| compound | space group | system | method | remark | result |
|---|---|---|---|---|---|
| β1-Cu<sub>3</sub>Al | - | zinc dopant on a copper site (next to 8 Cu), on 1 of 24 sublattice sites | DFT-HSE06 | doubtful: the k-mesh, or the interpolation on it, may be too coarse | DOS within ~0.4 eV of E<sub>F</sub> 0.230 states/eV per atom |
| Nb<sub>5</sub>Ir<sub>7</sub> | Pmm2 | silver dopant on an iridium site (site 5 of 5), on 1 of 14 sublattice sites | DFT-PBEsol | - | DOS within ~0.4 eV of E<sub>F</sub> 0.812 states/eV per atom |
| Nb<sub>4</sub>GaC<sub>3</sub> | P6<sub>3</sub>/mmc | hafnium dopant on a niobium site (3-fold site), with 4.17% hafnium | r2SCAN+SOC | - | DOS within ~0.4 eV of E<sub>F</sub> 0.273 states/eV per atom |
| Mg<sub>4</sub>Au<sub>5</sub>Cu | P4/mmm | - | DFT-HSE06 | - | DOS within ~0.4 eV of E<sub>F</sub> 0.238 states/eV per atom |
| Ba<sub>6</sub>PN<sub>2</sub> | P-1 | - | DFT-r2SCAN | - | DOS within ~0.4 eV of E<sub>F</sub> 0.514 states/eV per atom |
| CaMgLa<sub>2</sub> | P4mm | neutral oxygen in an interstitial position, 32-atom simulation cell | DFT-r2SCAN | - | DOS within ~0.4 eV of E<sub>F</sub> 1.108 states/eV per atom |
| Nb<sub>14</sub>WZn | P4/mmm | neutral hydrogen in an interstitial position, 32-atom simulation cell | DFT-HSE06 | - | DOS within ~0.4 eV of E<sub>F</sub> 0.816 states/eV per atom |
| TiMo<sub>2</sub>Al | F-43m | nickel dopant on an aluminum site, on 1 of 16 sublattice sites | DFT (LDA) | - | DOS within ~0.4 eV of E<sub>F</sub> 0.845 states/eV per atom |
| CaCoTeO<sub>6</sub> | P312 | - | DFT-PBEsol | - | DOS within ~0.4 eV of E<sub>F</sub> 0.429 states/eV per atom; electron spin polarization in an energy window around E<sub>F</sub> -75.13 %; maximum atom-resolved spin moment 0.685 μ_B |
| Hf<sub>6</sub>CuGa<sub>2</sub> | P-62m | - | r2SCAN-L | - | DOS within ~0.4 eV of E<sub>F</sub> 0.878 states/eV per atom |
| Cu3Au-type Ni<sub>3</sub>Sn | - | neutral tin vacancy defect, 32-atom simulation cell | DFT-PBEsol | - | DOS within ~0.4 eV of E<sub>F</sub> 1.113 states/eV per atom; electron spin polarization in an energy window around E<sub>F</sub> -15.23 %; net spin magnetisation per cell 2.927 μ_B; maximum atom-resolved spin moment 0.179 μ_B |
| Ti3Cu | Pm-3m | Ta substituting for Ti, 1 in 24 | AM05 | - | DOS within ~0.4 eV of E<sub>F</sub> 1.453 states/eV per atom |
| Heusler MnCo<sub>2</sub>Ge | - | zinc dopant on a germanium site, on 1 of 8 sublattice sites | DFT-PBEsol | - | DOS within ~0.4 eV of E<sub>F</sub> 0.439 states/eV per atom; electron spin polarization in an energy window around E<sub>F</sub> 66.96 %; net spin magnetisation per cell 38.03 μ_B; maximum atom-resolved spin moment 2.917 μ_B |
| BaCaRh<sub>2</sub>Ge<sub>2</sub> | P4mm | - | EV93 | - | DOS within ~0.4 eV of E<sub>F</sub> 0.511 states/eV per atom |
| Ba<sub>3</sub>Pt<sub>7</sub>Cu<sub>2</sub> | R-3m | neutral copper vacancy defect, 36-atom simulation cell | DFT-PBEsol | - | DOS within ~0.4 eV of E<sub>F</sub> 0.446 states/eV per atom |
| LaRh<sub>2</sub>Cu<sub>4</sub> | I4/mmm | - | DFT-PBEsol | - | DOS within ~0.4 eV of E<sub>F</sub> 0.754 states/eV per atom |
| TiNi<sub>12</sub> | I4/mmm | aluminum dopant on a nickel site (12-fold site), on 1 of 24 sublattice sites | DFT-r2SCAN | - | DOS within ~0.4 eV of E<sub>F</sub> 1.211 states/eV per atom; electron spin polarization in an energy window around E<sub>F</sub> -55.99 %; net spin magnetisation per cell 9.909 μ_B; maximum atom-resolved spin moment 0.631 μ_B |
| Sc<sub>4</sub>Ir<sub>3</sub>Ni | I4/mmm | - | HSE12 | - | DOS within ~0.4 eV of E<sub>F</sub> 0.279 states/eV per atom |
| V7Pd | I4/mmm | Au substituting for Pd, 1 in 4 | SG4 | - | DOS within ~0.4 eV of E<sub>F</sub> 1.075 states/eV per atom |
| Hf<sub>4</sub>TiC<sub>5</sub> | I4/m | - | optB88-vdW | - | DOS within ~0.4 eV of E<sub>F</sub> 0.138 states/eV per atom |
| ScZn2 | P-62m | neutral Sc vacancy, 27-atom cell | DFT-HSE06 | - | DOS within ~0.4 eV of E<sub>F</sub> 0.463 states/eV per atom |
| Pd20Te7 | R-3 | Co substituting for Pd (site 1 of 4), 1 in 20 | HSEsol | - | DOS within ~0.4 eV of E<sub>F</sub> 0.310 states/eV per atom; electron spin polarization in an energy window around E<sub>F</sub> -1.27 %; net spin magnetisation per cell 2.07 μ_B; maximum atom-resolved spin moment 2.022 μ_B |
| MgCu<sub>2</sub>V<sub>2</sub>O<sub>8</sub> | C2/m | niobium dopant on a vanadium site, on 1 of 4 sublattice sites | DFT-PBEsol | not the ground state | DOS within ~0.4 eV of E<sub>F</sub> 0.190 states/eV per atom; electron spin polarization in an energy window around E<sub>F</sub> -54.83 %; net spin magnetisation per cell 3.766 μ_B; maximum atom-resolved spin moment 0.531 μ_B |
| Ca<sub>3</sub>IrIn<sub>3</sub>Ge<sub>2</sub> | P31m | silicon dopant on a germanium site, on 1 of 6 sublattice sites | DFT-PBEsol | - | DOS within ~0.4 eV of E<sub>F</sub> 0.512 states/eV per atom |